First-principles data

Crystal & Space group & Case & Theory & Result \\
\hline
rhombohedral IrBO$_3$ & R-3c, #167 & - & PBEsol & density 9.133 g/cm3; average nearest-neighbor distance 1.513 Å; lattice constant a 4.686 Å; mean Ir-site bond distance (CN = 6) 2.049 Å \\
MgSiAsP & P1 & P1 order with 58% unlike pairs & HSE06 & density 2.991 g/cm3; average nearest-neighbor distance 2.350 Å; lattice constant a 6.607 Å; cell parameter along the b axis 6.656 Å; cell parameter along the c axis 8.219 Å \\
tetragonal Cd$_2$Pb$_2$SeTe$_3$ & I4/mmm, #139 & - & r2SCAN & density 7.545 g/cm3; average nearest-neighbor distance 3.049 Å; lattice constant a 6.201 Å; cell parameter along the c axis 12.60 Å; mean Pb-site bond distance (CN = 6) 3.117 Å \\
KZrCl3 & P63/mmc & - & r2SCAN & density 2.979 g/cm3; average nearest-neighbor distance 2.803 Å; lattice constant a 7.475 Å; cell parameter along the c axis 5.453 Å; mean Zr-site bond distance (CN = 8) 2.670 Å \\
tetragonal Pt$_2$Hf & I4/mmm, #139 & - & r2SCAN & density 18.34 g/cm3; average nearest-neighbor distance 2.788 Å; lattice constant a 3.439 Å; cell parameter along the c axis 8.710 Å; mean Hf-site bond distance (CN = 12) 2.935 Å \\
tetragonal Ir$_2$FeIn & P4/mmm, #123 & P4/mmm order with 67% unlike pairs & PBEsol & density 15.42 g/cm3; average nearest-neighbor distance 2.688 Å \\
Co7Al2 & P-3m1 & - & PBEsol & density 7.879 g/cm3; average nearest-neighbor distance 2.407 Å; lattice constant a 3.948 Å; cell parameter along the c axis 7.285 Å; avg. 1NN shell distance (Co site) 2.490 Å \\
SnPd2SbBi2 & Cm & - & PBEsol & density 9.946 g/cm3; average nearest-neighbor distance 2.803 Å; lattice constant a 8.100 Å; cell parameter along the b axis 4.633 Å; cell parameter along the c axis 8.186 Å; lattice parameter β (conventional cell) 108.7 ° \\
monoclinic InPd & C2/m, #12 & - & r2SCAN & density 9.837 g/cm3; average nearest-neighbor distance 2.723 Å; lattice constant a 13.15 Å; cell parameter along the b axis 4.425 Å; cell parameter along the c axis 7.586 Å; lattice parameter β (conventional cell) 122.2 ° \\
Cs2Li2HfS4 & C222 & - & HSE06 & density 3.701 g/cm3; average nearest-neighbor distance 2.694 Å; lattice constant a 6.157 Å; cell parameter along the b axis 13.92 Å; cell parameter along the c axis 6.142 Å; mean Li-site bond distance (CN = 4) 2.540 Å \\
monoclinic Al$_6$Rh$_3$Ni$_2$Co & Pm, #6 & - & r2SCAN & density 7.145 g/cm3; average nearest-neighbor distance 2.503 Å; lattice constant a 6.593 Å; cell parameter along the b axis 2.928 Å; cell parameter along the c axis 8.278 Å; lattice parameter β (conventional cell) 109.8 ° \\
rhombohedral SiGeSb$_2$Se$_6$ & R-3, #148 & R-3 order with 0% unlike pairs & HSE06+D3 & density 5.023 g/cm3; average nearest-neighbor distance 2.434 Å; lattice constant a 6.717 Å; cell parameter along the c axis 41.53 Å \\
orthorhombic LuCa$_3$NP$_2$ & Immm, #71 & - & r2SCAN & density 4.061 g/cm3; average nearest-neighbor distance 2.523 Å; lattice constant a 4.522 Å; cell parameter along the b axis 4.532 Å; cell parameter along the c axis 14.81 Å; mean Lu-site bond distance (CN = 2) 2.261 Å \\
orthorhombic InPdSr & Pnma, #62 & - & PBEsol & density 7.100 g/cm3; average nearest-neighbor distance 2.922 Å; lattice constant a 7.523 Å; cell parameter along the b axis 4.532 Å; cell parameter along the c axis 8.475 Å; mean Pd-site bond distance (CN = 9) 3.038 Å \\
orthorhombic Ga$_2$PbAgBa & Imm2, #44 & - & r2SCAN & density 7.595 g/cm3; average nearest-neighbor distance 2.887 Å; lattice constant a 4.631 Å; cell parameter along the b axis 4.800 Å; cell parameter along the c axis 11.64 Å; mean Pb-site bond distance (CN = 4) 2.855 Å \\
orthorhombic Ag$_2$Tl$_2$SeS & Pmma, #51 & - & r2SCAN & density 8.168 g/cm3; average nearest-neighbor distance 2.876 Å \\
Mo2TiZr2N5 & R3m & - & r2SCAN & density 7.601 g/cm3; average nearest-neighbor distance 2.191 Å; lattice constant a 3.141 Å; cell parameter along the c axis 37.76 Å; mean Mo-site bond distance (CN = 6) 2.207 Å \\
Mn3Cu11 & C2/m & - & PBEsol & density 8.713 g/cm3; average nearest-neighbor distance 2.537 Å; lattice constant a 8.123 Å; cell parameter along the b axis 3.572 Å; cell parameter along the c axis 11.46 Å; lattice parameter β (conventional cell) 97.83 ° \\
rhombohedral Pb$_5$Mg$_2$Se$_2$Te$_5$ & R3m, #160 & - & r2SCAN & density 5.612 g/cm3; average nearest-neighbor distance 2.895 Å; lattice constant a 4.457 Å; cell parameter along the c axis 97.01 Å; mean Pb-site bond distance (CN = 4) 3.136 Å \\
Bi2KPb2Rb & No. 156 & - & HSE06 & density 6.359 g/cm3; average nearest-neighbor distance 3.263 Å; lattice constant a 4.676 Å; cell parameter along the c axis 13.20 Å; mean Bi-site bond distance (CN = 3) 3.074 Å \\
tetragonal Ru$_3$Ti & I4/mmm, #139 & - & r2SCAN & density 10.38 g/cm3; average nearest-neighbor distance 2.685 Å; lattice constant a 3.798 Å; cell parameter along the c axis 7.788 Å; mean Ru-site bond distance (CN = 12) 2.708 Å \\
monoclinic Ti$_5$S$_4$Se$_6$ & Cm, #8 & Cm order with 47% unlike pairs & r2SCAN+D3(BJ) & density 4.496 g/cm3; average nearest-neighbor distance 2.462 Å; lattice constant a 13.29 Å; cell parameter along the b axis 3.481 Å; cell parameter along the c axis 13.44 Å; lattice parameter β (conventional cell) 90.82 ° \\
orthorhombic Al$_2$In$_3$AsSb$_4$ & Imm2, #44 & - & r2SCAN & density 5.082 g/cm3; average nearest-neighbor distance 2.708 Å; lattice constant a 4.450 Å; cell parameter along the b axis 4.468 Å; cell parameter along the c axis 31.56 Å; mean Al-site bond distance (CN = 4) 2.656 Å \\
Zr12In2BiPb & Fm-3 & - & r2SCAN & density 7.932 g/cm3; average nearest-neighbor distance 2.894 Å; lattice constant a 11.34 Å; mean Pb-site bond distance (CN = 12) 3.191 Å \\